Computed values

[r²SCAN+U] Zn2V3O8 (space group P63mc): electron DOS effective mass = 7.8 m_0, Nc at 300 K = 5.5e+20 per cm³, energy separation to the next conduction band of the same spin = 0.00 eV, separation between Ec↑ and Ec↓ = 0.60 eV, effective mass of holes = 6.7 m_0, hole DOS mass mdh = 7.9 m_0
[r²SCAN] Au₃Ge₂Sb₂ (space group P-1, triclinic): g(EF) = 0.39 per eV per atom
[r²SCAN+U+rVV10] Tl₂AgCuCl₆ (space group I4/mmm, tetragonal): ΔHf = -0.9 eV/atom
[r²SCAN] Cs₃OsO₅ (space group Cmcm, orthorhombic): electron effective mass me* along the a direction = 3.5 m_0, electron effective mass me* along the c direction = 3.6 m_0, electron effective mass along the b axis = 4.2 m_0
[r²SCAN+rVV10] RbHg2PaBr6 (space group P21/c): atomic volume = 38 Å^3/atom
[r²SCAN+rVV10] HgSn₂Bi₂ (space group P4/mbm, tetragonal): g(EF) = 0.44 per eV per atom
[r²SCAN+rVV10] Fr₂Te₅ (space group C2/m, monoclinic): nearest-neighbour spacing d(Te–Te) = 2.78 Å, Fr–Te nearest-neighbor distance = 3.93 Å
[r²SCAN] TiRh2Al8 (space group Immm): Rh–Al nearest-neighbor distance = 2.55 Å, Ti–Al nearest-neighbor distance = 2.66 Å, nearest-neighbour spacing d(Al–Al) = 2.69 Å